Calculated properties

r²SCAN+rVV10 gives Nb2PS10 (P21212) a hole mass (along b) of 1.4 m_e and a hole mass (along a) of 3.3 m_e.